Simulation summary

Q: What does DFT (r2SCAN) give for silicon solute at the Σ11[1-10](332) symmetrical tilt grain boundary in face-centered cubic aluminum (optimal segregation site, A = 1.12 nm² per solute atom)?
A: The shortest Si–Al interatomic distance involving the solute is 2.59 Å, the Bader charge of the Si solute is -2.12 e and the V_Voronoi of the Si solute is 15.6 Å³.